Simulation summary

compound; symmetry; case; theory; result
Bi3SbS2Te4; Cm; (010) surface, 8.4 Å film; BLYP; calculated smallest direct gap 0.512 eV
Ni2AuBi; Fm-3m; -; DFT-PBE; "density of states within about 0.2 eV of the Fermi level 0.537 states/eV per atom; mean Fermi velocity 5.317 10⁵ m/s"